Calculated properties

At the GGA-PBEsol level, Cr2TiNb16VO14 (P4/mmm) shows a net magnetic moment of 0.00 μB per atom.